DFT results

[optB88-vdW] CsMgAgS2 [Cmme, #67]: formation energy = -1.22 eV/atom